When the reaction Mg(tfac)2* → Mg vacancy + Mg(tfac)2(g) (tfac = trifluoroacetylacetonate) at a top Mg atom (originally bonded to 5 F) on MgF2 (110) surface (in-plane supercell area: 1.58 nm2) is calculated with ωB97M-V//r2SCAN+rVV10 (remark: not checked against measurements; a state may be metastable), the desorption energy of the etch product is 4.47 eV.
We ran rev-vdW-DF2//r2SCAN+rVV10 on the reaction Hf(CF3COO)2* + 2 Cl* → Hf vacancy + HfCl2(CF3COO)2(g) at a top Hf atom (originally bonded to 4 O and 3 Cl) on Cl-terminated m-HfO2(-111) (9.2 Cl nm⁻²) (in-plane supercell area: 1.31 nm2) (remark: not checked against measurements; includes the strain of a crowded layer; may include a rearrangement of the surface) and found that its desorption energy of the etch product is 2.46 eV.